{"formula": "InSc2YN4", "sg": "Pmm2", "case": "-1% biaxial strain in the (001) plane", "xc": "r2SCAN", "electron effective mass m* [m_0]": 0.31}
{"formula": "BaS2", "sg": "I4/mmm", "xc": "PBE+D3", "electron effective mass m* [m_0]": 0.50}
{"formula": "AlGaO3", "sg": "Cm", "case": "-1% uniaxial strain along [010]", "xc": "PBE", "electron effective mass m* [m_0]": 0.31}
{"formula": "NaSb2NbO6", "sg": "P4mm", "case": "at 4 GPa", "xc": "PBE+D3(BJ)", "electron effective mass m* [m_0]": 0.56}
{"formula": "monoclinic HfO2", "sg": "P2_1/c", "xc": "vdW-DF-cx", "electron effective mass m* [m_0]": 1.31}
{"formula": "ordered Mg0.5Zn0.5F2", "sg": "I4_1/amd", "case": "at 7.5 GPa", "xc": "PBE+D3", "electron effective mass m* [m_0]": 0.45}
{"formula": "AlBiO3", "sg": "R3m", "xc": "PW91", "electron effective mass m* [m_0]": 0.32}
{"formula": "V2SnMgO8", "sg": "Amm2", "xc": "PBEsol", "remark": "doubtful", "electron effective mass m* [m_0]": 1.37}
{"formula": "ZnCdMgO3", "sg": "Cm", "case": "+1.5% biaxial strain in the (001) plane, other dimensions held", "xc": "PBEsol", "electron effective mass m* [m_0]": 0.17}
{"formula": "Cu2AgCl3", "sg": "I-4m2", "xc": "PBEsol", "remark": "doubtful: the gap is so narrow that the bands may be inverted", "electron effective mass m* [m_0]": 0.16}
{"formula": "Zn2MgSe3", "sg": "P3m1", "xc": "PBE", "electron effective mass m* [m_0]": 0.12}
{"formula": "TaNbO5", "sg": "I4mm", "xc": "PBEsol", "electron effective mass m* [m_0]": 0.38}
{"formula": "AlAs", "case": "+0.5% biaxial strain in the (001) plane", "xc": "PBE", "remark": "doubtful: the result may have an error that comes from the set-up or the analysis", "electron effective mass m* [m_0]": 0.34, "experiment": "unstrained AlAs (F-43m): electron mass 0.71 m_e (low temperature)"}
{"formula": "SnCdO3", "sg": "R32", "case": "+2% biaxial strain in the (11-20) plane", "xc": "PBE", "remark": "doubtful: the gap is so narrow that the bands may be inverted", "electron effective mass m* [m_0]": 0.13}
{"formula": "ordered AlAs0.5Sb0.5", "sg": "R3m", "case": "+1.6% biaxial strain in the (0001) plane", "xc": "PBE+D3", "electron effective mass m* [m_0]": 0.08}
{"formula": "ZnSnO2", "sg": "P4/nmm", "xc": "LDA", "electron effective mass m* [m_0]": 0.36}
{"formula": "ordered Mg3P1.5As0.5", "sg": "R-3m", "xc": "PBEsol", "electron effective mass m* [m_0]": 0.29}
{"formula": "SrLiP", "sg": "P-62m", "xc": "PBEsol", "electron effective mass m* [m_0]": 0.34}
{"formula": "Pb3ZrTi2O9", "sg": "Pm", "xc": "SCAN", "remark": "doubtful", "electron effective mass m* [m_0]": 1.11}
{"formula": "ordered Sc0.6In0.4N", "sg": "C2/m", "case": "-0.5% uniaxial strain along [001]", "xc": "PBEsol", "remark": "doubtful: the differences between the cells may be largely numerical noise or rounding", "electron effective mass m* [m_0]": 0.51}
{"formula": "Na2TeO3", "sg": "Pma2", "case": "-0.75% uniaxial strain along [100]", "xc": "RPBE", "electron effective mass m* [m_0]": 0.94}
{"formula": "ordered Ga0.5Al0.5BN2", "sg": "Pmm2", "xc": "LDA", "electron effective mass m* [m_0]": 0.42}
{"formula": "Sr4ZrTi3O12", "sg": "Pmmm", "case": "at 2 GPa", "xc": "PBEsol", "electron effective mass m* [m_0]": 0.59}
{"formula": "HfTiO4", "sg": "Pmmm", "case": "-1.2% uniaxial strain along [100]", "xc": "r2SCAN", "electron effective mass m* [m_0]": 0.92}